Simulation summary

Ca2O3Sr in No. 164, (10-10)-oriented surface, film 9.0 angstroms in thickness | TPSS | E_vac − E_VBM 2.76 eV
Ge2O6Zr, (10-11) film, about 12 Å thick, orientation given in the ordered crystal's axes, with sulfur in place of the outermost oxygen | DFT-PBEsol | E_vac − E_VBM 6.43 eV
orthorhombic LaYO3 in Pnma, (001) surface, 5.8 Å film | HISS | E_vac − E_VBM 6.62 eV
Br2K in No. 12, (010)-oriented surface, film 9.8 angstroms in thickness | DFT-HSE06 | E_vac − E_VBM 6.99 eV
CdInPSe in R3m, (11-20) surface, 8.4 Å film | vdW-DF | E_vac − E_VBM 5.58 eV
ordered Hg0.75Zn0.25S in No. 8, (010)-oriented surface, film 4.0 angstroms in thickness | DFT-PBEsol | E_vac − E_VBM 5.65 eV
Ag2AsBa2Sb in No. 187, (11-20)-oriented surface, film 9.4 angstroms in thickness | DFT-HSE06 | E_vac − E_VBM 3.73 eV
S2Se4Sn3 in No. 12, sheet, 2 monolayers | DFT (LDA) | E_vac − E_VBM 6.26 eV
Ga3InN2Sb2 in No. 8, (010)-oriented surface, film 3.8 angstroms in thickness | r2SCAN+SOC | E_vac − E_VBM 5.29 eV
barium calcium tungstate in No. 12, (010)-oriented surface, film 5.9 angstroms in thickness | DFT-r2SCAN | E_vac − E_VBM 5.09 eV
S4SnTe in No. 12, sheet, 3 monolayers | HSE12 | E_vac − E_VBM 6.31 eV
2H-cadmium iodide in No. 164, sheet, 2 monolayers | DFT-r2SCAN | E_vac − E_VBM 6.60 eV
AuRbSe in No. 63, (100)-oriented surface, film 13.5 angstroms in thickness | DFT-r2SCAN | E_vac − E_VBM 4.47 eV
LaO2 in No. 38, (010)-oriented surface, film 7.4 angstroms in thickness | DFT-PBEsol | E_vac − E_VBM 3.89 eV
bismuth trifluoride in No. 63, (110)-oriented surface, film 13.7 angstroms in thickness | DFT-PBEsol | E_vac − E_VBM 7.46 eV
GaIn2PSb2 in No. 119, (100)-oriented surface, film 4.4 angstroms in thickness | DFT-r2SCAN | E_vac − E_VBM 4.89 eV